First-principles data

4H-SiC, Cl$_{\mathrm{C}}$, 4H polytype, charge +2, spin 1/2, on the hexagonal site of C, about Cs symmetry, nucleus: C with 4 Si at 1.83 to 1.91 Å, 1.83 Å from the atom with the most spin; DD-PBE0 on HSE06 geometries; carbon-13 contact hyperfine coupling: 26.1 MHz; ¹³C anisotropic hyperfine parameter b (A∥ = a + 2b): 1.56 MHz; integrated spin magnetization in the atom's Voronoi volume: 0.028 electrons
h-BN in P63/mmc, C on N's site, at the measured lattice, charge 0, spin 1/2, about D3h symmetry, nucleus: C with 3 B at 1.51 Å, part of the defect and with the most spin; HSE06 hybrid DFT; carbon-13 contact hyperfine coupling: 28.5 MHz; ¹³C anisotropic hyperfine parameter b (A∥ = a + 2b): 54.7 MHz; integrated spin magnetization in the atom's Voronoi volume: 0.614 electrons; s contribution to the site's PAW-sphere spin magnetisation: 0.014 electrons; integrated p spin density inside the atomic PAW sphere: 0.303 electrons
alpha-quartz SiO2 in P3221, C on O's site next to Sn on Si's site, charge -1, spin 1/2, about C1 symmetry, nucleus: C with 1 Si at 1.78 Å and 1 Sn at 2.02 Å, part of the defect and with the most spin; HSE06 hybrid DFT; carbon-13 contact hyperfine coupling: 54.4 MHz; ¹³C anisotropic hyperfine parameter b (A∥ = a + 2b): 66.5 MHz; integrated spin magnetization in the atom's Voronoi volume: 0.830 electrons; s contribution to the site's PAW-sphere spin magnetisation: 0.020 electrons; integrated p spin density inside the atomic PAW sphere: 0.371 electrons
cubic diamond (C), Cu$_{\mathrm{C}}$, charge 0, spin 3/2, about Td symmetry, nucleus: C with 4 C at 1.54 to 1.55 Å, 2.96 Å from the atom with the most spin, mean of 12 alike; r2SCAN on HSE06 geometries (remark: in a test radical the isotropic part was over 25% off the all-electron value); carbon-13 contact hyperfine coupling: 2.73 MHz; ¹³C anisotropic hyperfine parameter b (A∥ = a + 2b): -0.39 MHz
ordered Hf$_{0.5}$Zr$_{0.5}$O$_{2}$ in Pc, Va$_{\mathrm{O}}$-C$_{\mathrm{O}}$, polar orthorhombic phase, Hf and Zr in alternate (001) planes, charge -1, spin 1/2, on the O site with 1 Hf and 2 Zr at a mean 2.11 Å and the O site with 2 Hf and 2 Zr at a mean 2.19 Å, about C1 symmetry, nucleus: C with 2 Zr at 2.08 to 2.18 Å and 2 Hf at 2.12 to 2.15 Å, part of the defect, 4.43 Å from the atom with the most spin; DD-PBE0 on HSE06 geometries (remark: this charge is never the stable one); carbon-13 contact hyperfine coupling: 7.46 MHz; ¹³C anisotropic hyperfine parameter b (A∥ = a + 2b): 4.75 MHz; integrated spin magnetization in the atom's Voronoi volume: 0.061 electrons
corundum (Al$_{2}$O$_{3}$), N$_{\mathrm{O}}$-C$_{\mathrm{O}}$, charge +2, spin 1/2, about C1 symmetry, nucleus: C with 1 N at 1.41 Å, 1 O at 1.49 Å and 3 Al at 2.14 to 2.26 Å, part of the defect and with the most spin; r2SCAN on HSE06 geometries (remark: in a test radical the isotropic part was over 25% off the all-electron value); carbon-13 contact hyperfine coupling: 136 MHz; ¹³C anisotropic hyperfine parameter b (A∥ = a + 2b): 63.7 MHz
Al1 N1, Va$_{\mathrm{Al}}$-C$_{\mathrm{N}}$, charge -1, spin 1/2, about Cs symmetry, nucleus: C with 3 Al at 1.93 to 1.94 Å, part of the defect, 3.4 Å from the atom with the most spin; r2SCAN on HSE06 geometries (remark: this charge is never the stable one; in a test radical the isotropic part was over 25% off the all-electron value); carbon-13 contact hyperfine coupling: -0.26 MHz; ¹³C anisotropic hyperfine parameter b (A∥ = a + 2b): -2.75 MHz
β-Si$_{3}$N$_{4}$, C$_{\mathrm{Si}}$-C$_{\mathrm{N}}$, charge +2, spin 1/2, on the N site with 3 Si at a mean 1.73 Å, about Cs symmetry, nucleus: C with 2 N at 1.36 Å and 1 C at 1.47 Å, part of the defect, 1.47 Å from the atom with the most spin; HSE06 hybrid DFT; carbon-13 contact hyperfine coupling: -34.5 MHz; ¹³C anisotropic hyperfine parameter b (A∥ = a + 2b): -1.63 MHz; integrated spin magnetization in the atom's Voronoi volume: -0.001 electrons; s contribution to the site's PAW-sphere spin magnetisation: -0.005 electrons; integrated p spin density inside the atomic PAW sphere: -0.017 electrons
Hf1 O2 in Pca2$_{1}$, C$_{\mathrm{O}}$, charge -1, spin 1/2, on the O site with 4 Hf at a mean 2.18 Å, about C1 symmetry, nucleus: C with 4 Hf at 2.13 to 2.21 Å, part of the defect and with the most spin; HSE06 hybrid DFT (remark: the electron may be partly the host's own); carbon-13 contact hyperfine coupling: 30.4 MHz; ¹³C anisotropic hyperfine parameter b (A∥ = a + 2b): 59.1 MHz; integrated spin magnetization in the atom's Voronoi volume: 0.673 electrons; s contribution to the site's PAW-sphere spin magnetisation: 0.016 electrons; integrated p spin density inside the atomic PAW sphere: 0.342 electrons